Relaxed structures from a DFT study of Ge on Sb's site at the Ga core of the 30° Shockley partial in GaSb (F-43m)

They can include metastable forms and reference structures, such as a clean host or a free molecule. Learned potentials proposed many of the starting structures, and made any amorphous part.

The defect in the dipole's cell (Ga288GeSb287, charge +1), relaxed in r2SCAN:
576
Lattice="23.1983 -21.2788 1.0439 21.9976 21.2788 -0.9209 0 0 17.3492" pbc="T T T"
Sb 13.516 10.182 -0.39
Ga 31.091 11.045 -0.298
Ga 16.041 11.054 -0.252
Sb 18.606 6.639 -0.2
Sb 26.146 6.624 -0.161
Ga 21.118 7.51 -0.166
Ga 28.651 7.496 -0.203
Sb 28.6 10.149 -0.228
Sb 21.088 10.168 -0.182
Ga 23.596 11.043 -0.177
Sb 16.069 13.72 -0.222
Ga 18.592 14.596 -0.152
Ga 26.097 14.584 -0.172
Sb 23.714 3.086 -0.076
Ga 18.673 3.983 -0.126
Ga 26.212 3.971 -0.1
Sb 23.595 13.703 -0.141
Sb 26.122 17.242 -0.092
Sb 18.658 17.257 -0.06
Ga 21.18 18.154 -0.036
Sb 14.018 -0.483 0.149
Ga 16.462 0.449 0.058
Ga 23.834 0.432 0.054
Ga 14.037 -3.148 0.304
Ga 29.069 -3.093 0.266
Sb 31.692 -7.501 0.433
Sb 34.226 -3.876 0.435
Ga 11.612 -6.834 0.502
Ga 34.21 -6.562 0.535
Sb 11.628 -4.218 0.506
Sb 9.083 -7.596 0.639
Ga 6.611 -3.133 0.765
Ga 36.77 -3.03 0.927
Sb 6.652 -0.453 0.928
Ga 4.216 0.482 1.042
Sb 44.597 -0.457 1.179
Ga 42.12 0.448 1.25
Sb 4.566 3.123 1.301
Sb 36.927 -0.384 1.414
Ga 7.122 3.991 1.37
Sb 7.179 6.653 1.476
Ga 37.304 4.069 1.62
Sb 37.324 6.704 1.703
Ga 9.716 7.502 1.69
Sb 12.359 3.045 1.828
Sb 32.349 10.159 1.835
Ga 12.255 11.098 1.751
Sb 34.82 3.246 1.861
Ga 14.866 3.976 1.947
Sb 14.81 6.636 1.86
Sb 29.932 6.641 1.949
Sb 17.311 10.178 1.93
Sb 10.367 -0.677 2.002
Ga 29.963 3.989 2.023
Sb 22.377 6.626 2.013
Ga 17.329 7.517 1.954
Ga 24.883 7.5 2.005
Ga 32.458 7.505 1.957
Sb 24.847 10.156 1.988
Ga 27.35 11.029 1.95
Ga 19.827 11.052 1.983
Sb 19.841 13.713 2.021
Sb 27.335 13.683 1.978
Ga 22.352 14.594 2.037
Sb 32.524 -0.43 2.135
Sb 19.943 3.093 2.067
Sb 27.476 3.091 2.071
Ga 22.448 3.971 2.079
Sb 22.403 17.254 2.128
Ga 24.91 18.15 2.103
Sb 25.136 -0.452 2.213
Ga 20.098 0.442 2.242
Ga 27.631 0.438 2.172
Ga 22.761 -17.264 2.343
Sb 17.61 -0.45 2.288
Ga 12.734 0.437 2.261
Sb 20.259 -18.165 2.383
Sb 22.831 -14.609 2.432
Ga 25.342 -13.724 2.44
Ga 22.831 -6.642 2.441
Sb 22.772 -3.985 2.371
Ga 17.754 -3.105 2.396
Ga 25.277 -3.105 2.375
Ga 17.821 -13.715 2.503
Sb 17.85 -11.063 2.527
Sb 25.369 -11.065 2.474
Ga 20.346 -10.18 2.476
Ga 27.885 -10.185 2.519
Sb 20.329 -7.524 2.458
Sb 27.879 -7.525 2.493
Ga 15.312 -6.668 2.539
Sb 15.273 -4.011 2.482
Sb 30.355 -3.976 2.477
Ga 32.864 -3.046 2.531
Ga 30.394 -6.636 2.576
Ga 10.338 -3.266 2.612
Sb 32.941 -11.096 2.684
Ga 12.844 -10.234 2.677
Sb 12.836 -7.588 2.694
Sb 35.476 -7.5 2.738
Ga 34.804 0.729 2.673
Ga 7.831 -6.721 2.822
Sb 7.843 -4.075 2.88
Ga 38.007 -6.651 2.978
Ga 8.112 0.453 2.989
Sb 38.063 -3.987 3.071
Ga 40.61 -3.125 3.159
Sb 3.052 -0.459 3.215
Ga 0.579 0.457 3.284
Sb 40.883 -0.469 3.402
Ga 38.413 0.404 3.514
Sb 8.431 3.069 3.525
Sb 38.529 3.092 3.737
Ga 10.999 3.885 3.92
Sb 10.994 6.576 3.891
Ga 35.926 7.493 3.86
Sb 13.516 10.181 3.948
Ga 33.633 4.34 3.991
Ge 33.591 6.758 3.974
Ga 13.514 7.501 4.003
Ga 31.115 11.043 4.019
Sb 18.599 6.631 4.139
Ga 28.654 7.499 4.113
Sb 28.612 10.157 4.104
Ga 16.038 11.061 4.086
Sb 16.058 13.73 4.119
Sb 16.151 3.091 4.16
Sb 31.253 3.115 4.163
Ga 18.666 3.974 4.215
Ga 26.212 3.97 4.232
Sb 26.15 6.625 4.17
Ga 21.112 7.508 4.173
Sb 21.088 10.167 4.154
Ga 23.597 11.045 4.159
Sb 23.606 13.707 4.194
Ga 18.582 14.597 4.192
Ga 26.112 14.59 4.163
Sb 26.159 17.252 4.241
Ga 31.288 0.436 4.313
Sb 23.717 3.088 4.257
Sb 18.639 17.258 4.291
Ga 21.158 18.152 4.308
Sb 21.394 -0.45 4.397
Sb 28.819 -0.447 4.394
Ga 16.293 0.444 4.427
Ga 23.883 0.435 4.374
Sb 23.997 -18.159 4.508
Ga 26.519 -17.259 4.52
Ga 21.51 -3.105 4.53
Sb 13.791 -0.478 4.542
Ga 19.011 -17.27 4.566
Sb 19.078 -14.613 4.648
Sb 26.595 -14.602 4.613
Ga 21.577 -13.724 4.607
Sb 21.599 -11.066 4.642
Ga 24.105 -10.182 4.638
Sb 24.091 -7.524 4.62
Ga 19.071 -6.653 4.628
Ga 26.602 -6.647 4.647
Sb 19.017 -3.996 4.562
Sb 26.549 -3.99 4.567
Ga 14.01 -3.128 4.645
Ga 29.057 -3.093 4.61
Ga 29.119 -13.722 4.678
Sb 29.157 -11.058 4.702
Ga 16.582 -10.202 4.703
Sb 16.578 -7.547 4.691
Sb 14.108 -11.134 4.799
Ga 31.683 -10.176 4.825
Sb 31.699 -7.5 4.769
Ga 11.549 -6.658 4.846
Sb 34.246 -3.877 4.767
Ga 34.219 -6.563 4.868
Sb 11.524 -3.986 4.858
Sb 9.075 -7.585 4.973
Ga 6.672 -3.147 5.096
Ga 36.813 -3.073 5.244
Sb 6.918 -0.479 5.206
Ga 34.892 0.722 5.183
Ga 4.419 0.454 5.333
Sb 44.509 -0.457 5.55
Ga 42.029 0.451 5.636
Sb 4.594 3.112 5.627
Sb 37.174 -0.456 5.697
Ga 7.137 3.983 5.689
Sb 7.191 6.647 5.801
Ga 37.33 4.07 5.919
Sb 37.335 6.705 5.967
Ga 9.723 7.501 6.02
Ga 32.456 7.505 6.012
Sb 34.854 3.224 6.051
Ga 12.255 11.1 6.089
Sb 12.321 3.026 6.185
Sb 14.798 6.62 6.203
Sb 32.349 10.159 6.171
Ga 14.847 3.953 6.292
Ga 29.952 3.996 6.294
Sb 22.38 6.626 6.348
Sb 29.934 6.649 6.266
Ga 17.32 7.507 6.291
Ga 24.884 7.499 6.335
Sb 17.307 10.17 6.264
Sb 24.847 10.155 6.323
Ga 19.825 11.046 6.318
Ga 27.35 11.024 6.279
Sb 27.33 13.677 6.321
Sb 32.749 -0.375 6.415
Sb 19.949 3.093 6.402
Sb 27.468 3.091 6.408
Ga 22.451 3.971 6.414
Sb 19.844 13.707 6.353
Ga 22.356 14.593 6.369
Ga 24.92 18.156 6.426
Ga 20.125 0.442 6.538
Sb 22.413 17.253 6.454
Sb 17.644 -0.455 6.558
Sb 25.1 -0.455 6.578
Ga 27.581 0.438 6.551
Sb 20.243 -18.163 6.724
Ga 22.75 -17.263 6.685
Sb 22.768 -3.988 6.713
Ga 17.757 -3.11 6.719
Ga 25.271 -3.107 6.716
Sb 22.825 -14.607 6.771
Ga 17.829 -13.71 6.822
Ga 25.336 -13.715 6.78
Sb 25.37 -11.057 6.811
Ga 20.348 -10.179 6.815
Sb 20.326 -7.524 6.801
Sb 27.889 -7.514 6.829
Ga 22.828 -6.644 6.783
Sb 15.276 -4.016 6.8
Sb 30.38 -3.955 6.808
Ga 12.569 0.421 6.762
Sb 17.851 -11.06 6.862
Ga 12.843 -10.237 6.949
Ga 27.888 -10.176 6.859
Ga 15.318 -6.672 6.86
Ga 30.408 -6.621 6.909
Ga 32.894 -3.009 6.852
Sb 32.943 -11.097 7.02
Sb 12.839 -7.593 6.956
Sb 35.471 -7.499 7.079
Ga 10.308 -3.262 7.136
Ga 7.825 -6.731 7.164
Ga 38 -6.648 7.329
Sb 7.819 -4.089 7.255
Sb 38.044 -3.983 7.437
Ga 40.586 -3.114 7.511
Sb 3.107 -0.452 7.476
Ga 7.94 0.479 7.495
Ga 0.631 0.458 7.561
Sb 10.291 -0.669 7.748
Sb 40.765 -0.45 7.798
Ga 38.274 0.484 7.949
Sb 8.393 3.091 7.882
Sb 38.503 3.142 8.084
Sb 10.984 6.583 8.233
Ga 36.104 7.547 8.174
Ga 10.977 3.897 8.27
Ga 33.656 4.02 8.291
Sb 33.612 6.673 8.262
Ga 13.508 7.503 8.341
Sb 13.516 10.181 8.284
Ga 31.092 11.042 8.338
Ga 28.652 7.495 8.433
Sb 28.601 10.149 8.44
Ga 16.041 11.054 8.422
Sb 16.17 3.088 8.495
Sb 31.185 3.125 8.48
Ga 18.673 3.983 8.549
Sb 18.605 6.639 8.475
Sb 26.146 6.625 8.504
Ga 21.117 7.511 8.509
Sb 21.088 10.168 8.492
Ga 23.596 11.043 8.495
Sb 16.069 13.72 8.451
Sb 23.595 13.703 8.533
Ga 18.592 14.595 8.522
Ga 26.097 14.583 8.501
Ga 31.41 0.485 8.557
Sb 23.714 3.086 8.597
Ga 26.21 3.971 8.568
Sb 26.122 17.242 8.582
Sb 18.659 17.256 8.614
Ga 21.18 18.154 8.638
Sb 21.342 -0.449 8.747
Sb 28.917 -0.443 8.691
Ga 16.461 0.449 8.733
Ga 23.833 0.432 8.727
Sb 24.009 -18.159 8.835
Ga 26.529 -17.261 8.844
Sb 14.018 -0.483 8.823
Ga 19.008 -17.267 8.911
Sb 26.6 -14.605 8.941
Ga 21.571 -13.724 8.946
Sb 19.004 -3.989 8.901
Sb 26.557 -3.984 8.902
Ga 21.498 -3.103 8.868
Ga 29.069 -3.093 8.939
Sb 19.068 -14.61 8.982
Ga 29.126 -13.733 9.008
Sb 21.602 -11.066 8.978
Sb 29.158 -11.066 9.037
Ga 16.587 -10.193 9.039
Ga 24.108 -10.181 8.977
Sb 16.566 -7.538 9.031
Sb 24.098 -7.523 8.956
Ga 19.06 -6.646 8.967
Ga 26.609 -6.642 8.982
Ga 14.037 -3.148 8.978
Sb 14.092 -11.077 9.126
Sb 31.693 -7.502 9.107
Sb 34.227 -3.878 9.108
Ga 31.682 -10.18 9.16
Ga 11.612 -6.834 9.171
Ga 34.21 -6.564 9.209
Sb 11.628 -4.219 9.18
Sb 9.084 -7.599 9.304
Ga 6.611 -3.133 9.44
Ga 36.771 -3.038 9.602
Sb 6.651 -0.454 9.604
Ga 4.215 0.482 9.717
Sb 44.597 -0.457 9.854
Ga 42.12 0.447 9.923
Sb 4.566 3.123 9.975
Ga 7.122 3.991 10.044
Sb 36.934 -0.394 10.088
Sb 7.179 6.652 10.151
Ga 37.316 4.054 10.296
Sb 37.351 6.691 10.336
Ga 9.716 7.502 10.365
Ga 12.255 11.098 10.426
Sb 12.36 3.045 10.504
Sb 34.832 3.215 10.5
Sb 14.811 6.637 10.535
Ga 32.376 7.554 10.453
Sb 32.344 10.195 10.495
Ga 14.867 3.976 10.622
Sb 29.896 6.633 10.608
Ga 17.33 7.517 10.629
Sb 17.311 10.178 10.605
Ga 27.349 11.03 10.617
Sb 10.367 -0.676 10.676
Sb 19.944 3.093 10.741
Sb 27.471 3.089 10.742
Ga 29.96 3.978 10.677
Sb 22.38 6.627 10.686
Ga 24.887 7.501 10.674
Sb 24.847 10.157 10.661
Ga 19.827 11.052 10.657
Sb 19.841 13.713 10.696
Sb 27.335 13.684 10.651
Ga 22.352 14.594 10.712
Sb 32.522 -0.438 10.806
Ga 27.628 0.436 10.844
Ga 22.448 3.971 10.753
Sb 22.403 17.254 10.803
Ga 24.91 18.15 10.778
Sb 25.135 -0.452 10.887
Ga 12.735 0.437 10.936
Ga 20.098 0.442 10.917
Ga 22.762 -17.264 11.017
Sb 22.772 -3.986 11.045
Ga 25.276 -3.106 11.049
Sb 17.61 -0.449 10.962
Sb 20.26 -18.166 11.054
Sb 22.83 -14.609 11.104
Ga 25.341 -13.724 11.113
Sb 25.369 -11.065 11.148
Ga 20.35 -10.179 11.149
Sb 20.33 -7.524 11.132
Ga 22.832 -6.642 11.115
Ga 17.755 -3.105 11.07
Ga 17.844 -13.712 11.17
Sb 17.852 -11.061 11.197
Ga 27.884 -10.186 11.194
Sb 27.878 -7.526 11.168
Ga 15.314 -6.667 11.21
Ga 30.394 -6.639 11.25
Sb 15.273 -4.01 11.156
Sb 30.354 -3.979 11.152
Ga 32.864 -3.053 11.205
Ga 12.854 -10.232 11.33
Ga 10.339 -3.267 11.286
Ga 34.809 0.707 11.345
Sb 32.941 -11.097 11.358
Sb 12.836 -7.587 11.365
Sb 35.476 -7.501 11.413
Ga 7.833 -6.725 11.49
Sb 7.844 -4.078 11.553
Ga 38.008 -6.654 11.653
Sb 38.065 -3.991 11.745
Ga 8.111 0.453 11.664
Ga 40.611 -3.127 11.834
Sb 3.051 -0.459 11.889
Ga 0.578 0.457 11.959
Sb 40.888 -0.472 12.076
Ga 38.417 0.393 12.189
Sb 8.431 3.07 12.199
Sb 38.538 3.083 12.411
Ga 36.113 7.551 12.526
Ga 10.998 3.886 12.595
Sb 10.994 6.576 12.566
Sb 13.516 10.181 12.623
Ga 33.636 4.17 12.664
Sb 33.59 6.776 12.654
Ga 13.514 7.501 12.678
Ga 31.103 11.046 12.693
Sb 16.152 3.091 12.835
Sb 31.215 3.091 12.836
Sb 18.601 6.632 12.814
Sb 26.149 6.625 12.844
Ga 21.115 7.508 12.847
Ga 28.647 7.511 12.786
Sb 21.089 10.167 12.828
Sb 28.604 10.164 12.779
Ga 23.598 11.046 12.834
Ga 16.038 11.061 12.761
Sb 16.058 13.729 12.795
Ga 26.112 14.59 12.838
Sb 23.719 3.089 12.932
Ga 18.667 3.974 12.89
Ga 26.214 3.969 12.907
Sb 23.606 13.706 12.868
Ga 18.582 14.597 12.867
Sb 26.16 17.252 12.915
Ga 23.883 0.436 13.049
Ga 31.283 0.411 12.987
Sb 18.639 17.257 12.967
Ga 21.158 18.152 12.983
Sb 28.811 -0.454 13.068
Sb 21.395 -0.449 13.071
Ga 16.294 0.445 13.102
Sb 23.997 -18.159 13.182
Ga 19.018 -17.272 13.24
Ga 26.519 -17.259 13.194
Sb 19.019 -3.992 13.236
Sb 26.546 -3.993 13.242
Ga 21.511 -3.103 13.204
Sb 13.792 -0.477 13.217
Sb 19.082 -14.614 13.323
Sb 26.593 -14.602 13.288
Ga 21.581 -13.724 13.282
Sb 21.599 -11.066 13.316
Ga 24.106 -10.183 13.313
Sb 24.09 -7.526 13.294
Ga 19.076 -6.647 13.302
Ga 26.601 -6.649 13.321
Ga 14.011 -3.128 13.319
Ga 29.054 -3.099 13.284
Ga 29.118 -13.722 13.353
Sb 29.156 -11.058 13.377
Ga 16.604 -10.188 13.378
Sb 16.583 -7.536 13.366
Sb 31.698 -7.501 13.443
Sb 34.247 -3.88 13.442
Sb 14.119 -11.092 13.472
Ga 31.682 -10.177 13.5
Ga 11.551 -6.659 13.52
Ga 34.219 -6.565 13.543
Sb 11.524 -3.986 13.533
Sb 9.075 -7.582 13.647
Ga 6.673 -3.149 13.77
Ga 36.815 -3.08 13.919
Sb 6.918 -0.48 13.881
Ga 34.897 0.702 13.857
Ga 4.419 0.453 14.008
Sb 44.51 -0.458 14.225
Ga 42.03 0.45 14.312
Sb 4.594 3.111 14.301
Sb 37.182 -0.464 14.374
Ga 7.137 3.983 14.363
Sb 7.19 6.648 14.476
Ga 37.343 4.059 14.592
Sb 37.362 6.695 14.678
Ga 9.722 7.502 14.695
Sb 34.874 3.197 14.76
Ga 12.255 11.1 14.764
Sb 12.321 3.027 14.86
Sb 14.798 6.62 14.878
Ga 32.371 7.564 14.876
Sb 17.308 10.17 14.939
Sb 32.343 10.202 14.862
Ga 14.847 3.953 14.967
Ga 29.952 3.984 14.989
Sb 22.383 6.627 15.023
Sb 29.89 6.638 14.955
Ga 17.32 7.507 14.966
Ga 24.889 7.5 15.015
Sb 24.846 10.155 14.999
Ga 19.826 11.045 14.993
Ga 27.348 11.026 14.962
Sb 19.845 13.707 15.029
Sb 27.33 13.679 14.997
Ga 22.356 14.592 15.044
Sb 32.747 -0.379 15.091
Sb 19.95 3.094 15.077
Sb 27.465 3.089 15.085
Ga 22.453 3.971 15.09
Sb 22.413 17.253 15.129
Ga 24.92 18.155 15.101
Sb 17.645 -0.454 15.233
Ga 20.126 0.442 15.213
Ga 27.58 0.435 15.228
Sb 25.099 -0.456 15.253
Sb 20.245 -18.164 15.401
Ga 22.752 -17.263 15.36
Sb 22.824 -14.607 15.448
Sb 22.768 -3.988 15.388
Ga 17.757 -3.109 15.394
Ga 25.271 -3.108 15.391
Ga 12.57 0.422 15.436
Ga 17.852 -13.709 15.505
Ga 25.335 -13.716 15.455
Sb 17.854 -11.058 15.541
Sb 25.37 -11.057 15.486
Ga 20.351 -10.178 15.491
Ga 27.887 -10.177 15.534
Sb 20.327 -7.523 15.476
Sb 27.888 -7.515 15.504
Ga 15.321 -6.67 15.537
Ga 22.829 -6.643 15.458
Sb 15.277 -4.014 15.475
Sb 30.378 -3.957 15.483
Ga 32.893 -3.014 15.527
Ga 12.854 -10.234 15.644
Sb 12.84 -7.59 15.633
Ga 30.408 -6.622 15.583
Sb 32.943 -11.097 15.694
Sb 35.471 -7.499 15.755
Ga 7.826 -6.734 15.844
Ga 10.309 -3.261 15.811
Sb 7.82 -4.091 15.93
Ga 38 -6.649 16.005
Sb 38.044 -3.984 16.115
Ga 40.585 -3.114 16.186
Sb 3.108 -0.452 16.15
Ga 0.631 0.458 16.236
Ga 7.94 0.48 16.169
Sb 10.292 -0.668 16.423
Sb 40.766 -0.45 16.474
Ga 38.276 0.485 16.628
Sb 8.393 3.092 16.556
Sb 38.505 3.143 16.767
Ga 10.977 3.897 16.944
Sb 10.983 6.583 16.907
Ga 36.106 7.546 16.873
Ga 33.659 4.02 16.989
Sb 33.616 6.673 17.022
Ga 13.508 7.503 17.015
Ga 31.411 0.485 17.235
Sb 16.17 3.088 17.17
Sb 31.188 3.126 17.171
Sb 21.342 -0.449 17.422
Sb 28.917 -0.443 17.367
Sb 24.009 -18.159 17.511
Ga 26.53 -17.262 17.519
Ga 21.499 -3.103 17.543
Ga 19.01 -17.266 17.587
Sb 26.6 -14.605 17.616
Ga 21.572 -13.724 17.625
Sb 24.098 -7.523 17.631
Ga 19.061 -6.646 17.643
Sb 19.004 -3.989 17.576
Sb 26.557 -3.984 17.577
Sb 19.069 -14.609 17.672
Ga 29.126 -13.732 17.683
Sb 21.602 -11.066 17.655
Sb 29.158 -11.065 17.712
Ga 16.587 -10.193 17.719
Ga 24.108 -10.181 17.652
Sb 16.566 -7.537 17.708
Ga 26.609 -6.642 17.657
Sb 14.093 -11.077 17.818
Ga 31.682 -10.179 17.835
